compound  space group  case  theory  mean ratio of phonon linewidth to phonon frequency at 300 K from the Boltzmann equation with MLIP force constants [%]  ratio of coherences' conductivity κ_C to total lattice thermal conductivity at 300 K (Boltzmann equation, machine-learned force field) [%]  τ_4ph⁻¹/τ_tot⁻¹ for heat-carrying phonons at T = 300 K (machine-learned potential, Boltzmann equation) [%]  phonon mean free path at 50% cumulative lattice thermal conductivity at 300 K (BTE, machine-learning potential) [nm]
In2CuAsTe2  I-4m2, No. 119  temperature: 300  Boltzmann equation in PET-MAD, on a structure that the potential relaxed and DFT didn't  1.29  0.71  18.4  151.9